crystal; symmetry; case; functional; remark; result
Ge2SbBiSe5; -; sheet, two layers, turned 180°, Se over Sb; RPBE; doubtful; IP 4.72 eV
Zn2C2Co3Ni3; R-3m; 2 + 2 superlattice; SevenNet-0 (machine-learned potential); -; volume per atom 10.6 Å^3/atom
Ba2O6SnTi; P4/mmm, No. 123; -; DFT-PBEsol; doubtful; hole eff. mass (directional harmonic avg.) 1.100 m₀
AsGa2P; P-4m2, No. 115; superlattice with 2/2 periodicity; GFN1-xTB (tight binding); -; volume per atom 23.2 Å^3/atom